With r2SCAN+SOC, we obtain for an yttrium-for-calcium substitution (next to 4 Ca and 12 Pt) in Ca₃LaPt₈ (Cm, no. 8) (site fraction 1/9) a N(E) within ~0.4 eV of EF of 0.568 states/eV per atom.
With r2SCAN, we obtain for a tin-for-gallium substitution (next to 2 Al and 3 Ga) in AlGa₆La (P4/mmm, no. 123) (site fraction 1/24) a N(E) within ~0.4 eV of EF of 0.321 states/eV per atom.
Calculations on a scandium-for-zirconium substitution in CaP₄Y₂Zr (P2/m, no. 10) (site fraction 1/4) with HSE06 yield a N(E) within ~0.4 eV of EF of 0.148 states/eV per atom.
With r2SCAN, we obtain for an aluminum-for-cobalt substitution (next to 6 Co, 5 Ni and 1 Pd) in Co₃Ni₄Pd (Pm, no. 6) (site fraction 1/12) a N(E) within ~0.4 eV of EF of 0.946 states/eV per atom, a DOS spin polarization near EF of -67.99 %, a net magnetic moment of the simulation cell (spin only) of 32.57 μB and a largest atomic spin magnetic moment of 2.021 μB.
Calculations on a neutral zirconium-on-nickel antisite defect in Ni₂ScZr (Fm3̄m, no. 225) (32-site supercell) with WC yield a N(E) within ~0.4 eV of EF of 1.004 states/eV per atom.
Calculations on MnZn₄Zr (F4̄3m, no. 216) with r2SCAN+rVV10 yield a N(E) within ~0.4 eV of EF of 0.514 states/eV per atom, a DOS spin polarization near EF of -42.40 % and a largest atomic spin magnetic moment of 3.414 μB.
Calculations on a zinc-for-palladium substitution (next to 11 Ag and 1 Pd) in Ag₁₃Pd₃ (Amm2, no. 38) (site fraction 1/6) with PBEsol yield a N(E) within ~0.4 eV of EF of 0.275 states/eV per atom.
Calculations on rutile O₂V (P4₂/mnm, no. 136) with LDA yield a N(E) within ~0.4 eV of EF of 0.658 states/eV per atom, a DOS spin polarization near EF of 50.21 % and a largest atomic spin magnetic moment of 0.733 μB.
Calculations on a neutral selenium vacancy (site 2 of 5) in Se₁₀Sn₃Ta₂ (P1̄, no. 2) (30-site supercell) with HISS (remark: doubtful: the average over energy may be far from the value at the Fermi level itself, and can even change the other way) yield a N(E) within ~0.4 eV of EF of 0.099 states/eV per atom.
Calculations on a neutral gallium vacancy (5-fold site) in BaGa₂Pt₂ (P4/nmm, no. 129) (30-site supercell) with PBEsol yield a N(E) within ~0.4 eV of EF of 0.510 states/eV per atom.
Calculations on Co₂ScTi (P4/mmm, no. 123) with r2SCAN (remark: doubtful) yield a N(E) within ~0.4 eV of EF of 0.397 states/eV per atom, a DOS spin polarization near EF of 58.07 % and a largest atomic spin magnetic moment of 1.247 μB.
With PBEsol, we obtain for Sc2PdPt8Bi (Cm) (close pair) a N(E) within ~0.4 eV of EF of 0.505 states/eV per atom and a pair association energy (negative favors association) of -0.273 eV.
Calculations on Zr substituting for Mn in MnB (Cmcm) (1 in 12) with HSE06 yield a N(E) within ~0.4 eV of EF of 0.316 states/eV per atom, a DOS spin polarization near EF of -17.95 %, a net magnetic moment of the simulation cell (spin only) of 35.24 μB and a largest atomic spin magnetic moment of 3.517 μB.
With r2SCAN, we obtain for MnRh₄Ti₃ (P4/mmm, no. 123) (remark: not the ground state) a N(E) within ~0.4 eV of EF of 0.774 states/eV per atom, a DOS spin polarization near EF of -5.78 % and a largest atomic spin magnetic moment of 3.974 μB.
Calculations on a neutral yttrium-on-magnesium antisite defect (site 1 of 2) in Mg₂Y₃ (P4/mmm, no. 123) (40-site supercell) with MS0 yield a N(E) within ~0.4 eV of EF of 1.165 states/eV per atom.
With HSE06, we obtain for Co substituting for Ni in Hf2TiNi4Si4 (Immm) (1 in 12) a N(E) within ~0.4 eV of EF of 0.250 states/eV per atom.
Calculations on a neutral nitrogen vacancy (site 2 of 4) in C₂N₄NbTi₅ (P3m1, no. 156) (48-site supercell) with HSE12s yield a N(E) within ~0.4 eV of EF of 0.277 states/eV per atom.
Calculations on an indium-for-mercury substitution in F₆HgNa₃ (R3, no. 146) (site fraction 1/4) with r2SCAN (remark: doubtful: the average over energy may be far from the value at the Fermi level itself, and can even change the other way) yield a N(E) within ~0.4 eV of EF of 0.415 states/eV per atom.
Calculations on a neutral nickel vacancy (next to 4 Ga and 8 Ni) in Ga₂Ni₅Pt (I4/mmm, no. 139) (32-site supercell) with PBEsol yield a N(E) within ~0.4 eV of EF of 0.998 states/eV per atom, a DOS spin polarization near EF of -26.07 %, a net magnetic moment of the simulation cell (spin only) of 5.46 μB and a largest atomic spin magnetic moment of 0.399 μB.
Calculations on B substituting for C in Ti6C2O (P42/mnm) (12.5% B) with PBEsol yield a N(E) within ~0.4 eV of EF of 0.592 states/eV per atom.
With optPBE-vdW, we obtain for a hafnium-for-zirconium substitution (14-fold site) in AlNZr₃ (Cmcm, no. 63) (site fraction 1/18) a N(E) within ~0.4 eV of EF of 0.625 states/eV per atom.
Calculations on a magnesium-for-tungsten substitution in MoPt2-type Pt₂W (site fraction 1/9) with r2SCAN+D3(BJ) yield a N(E) within ~0.4 eV of EF of 0.485 states/eV per atom.
Calculations on a platinum-for-ruthenium substitution in LaRuSi₂ (P2₁/m, no. 11) (site fraction 1/8) with r2SCAN yield a N(E) within ~0.4 eV of EF of 0.370 states/eV per atom.
Calculations on Mn4Ru4Rh4SiGe3 (P-43m) with PBEsol yield a N(E) within ~0.4 eV of EF of 0.536 states/eV per atom, a DOS spin polarization near EF of 86.37 %, a largest atomic spin magnetic moment of 3.432 μB and a mixing energy relative to MnRuRhGe and MnRuRhSi in the F4̄3m structure of -0.022 meV atom⁻¹.
Calculations on Sc4ZrO (P-1) with HSE12 yield a N(E) within ~0.4 eV of EF of 0.651 states/eV per atom.
With r2SCAN, we obtain for AuCu₂In₄ (P1̄, no. 2) a N(E) within ~0.4 eV of EF of 0.339 states/eV per atom.
Calculations on LaPo (Fm3̄m, no. 225) with HSE06 (remark: doubtful: the k-mesh, or the interpolation on it, may be too coarse) yield a N(E) within ~0.4 eV of EF of 0.671 states/eV per atom.
Calculations on Os4Ga (I4/m) with r2SCAN yield a N(E) within ~0.4 eV of EF of 0.916 states/eV per atom.
With BEEF-vdW, we obtain for a neutral Zn-on-Au antisite (5-fold site) in Ca3Au4Zn7 (P-1) (28-atom cell) a N(E) within ~0.4 eV of EF of 0.419 states/eV per atom.
With WC, we obtain for δ-MoN (P63mc) a N(E) within ~0.4 eV of EF of 0.392 states/eV per atom.
With rVV10, we obtain for a molybdenum-for-tungsten substitution (site 1 of 3) in Se₇TaTeW₃ (P3m1, no. 156) (8.33% Mo-doped) (remark: doubtful: the cells may be in different spin or electronic states, so their differences needn't come from the stated change) a N(E) within ~0.4 eV of EF of 0.258 states/eV per atom.
With r2SCAN, we obtain for Al₆CuNiPt₂ (P3m1, no. 156) a N(E) within ~0.4 eV of EF of 0.195 states/eV per atom.